| compound | space group | method | polycrystalline longitudinal sound velocity [km/s] | v$_{t}$ (polycrystal) [km/s] | θ$_{D}$ from the mean sound velocity [K] |
|---|---|---|---|---|---|
| orthorhombic intermetallic MnPtNi$_{4}$ | Cmmm | GGA-PBEsol | 5.561 | 3.010 | 442.3 |